Calculated properties

Crystal & Symmetry & Case & Method & Remark & Anisotropic ¹⁸³W hyperfine coupling constant b (A∥ = a + 2b) [MHz] \\
\hline
monoclinic hafnium(IV) oxide & #14 & Si–W defect pair (Si$_{Hf}$–W$_{Hf}$), charge -2, spin 1, about C1 symmetry, nucleus: W with 6 O at 2.02 to 2.24 Å, part of the defect and with the most spin & HSE06 & transition-metal guests' couplings missed their lab check; may be spin-contaminated; the orbital term is left out, and may be large; the isotropic part lacks core polarization; in a test radical the isotropic part was over 25% off the all-electron value & 2.66 \\
HfZrO$_4$ (hafnium zirconate) & #7 & W at the Hf position (W$_{Hf}$), polar orthorhombic phase, Hf and Zr in alternate (001) planes, charge +1, spin 1/2, about C1 symmetry, nucleus: W with 7 O at 1.93 to 2.21 Å, part of the defect and with the most spin & DD-PBE0 on HSE06 geometries & transition-metal guests' couplings missed their lab check; the orbital term is left out, and may be large; the isotropic part lacks core polarization & -33.9 \\